DFT results

ScAg2Zn [P4mm], neutral Ag-on-Sc antisite, 32-atom cell | HSE06 hybrid DFT | density of states within about 0.4 eV of the Fermi level 0.414 states/eV per atom
Ca2MgCu2 [#164] | AM05 | density of states within about 0.4 eV of the Fermi level 0.680 states/eV per atom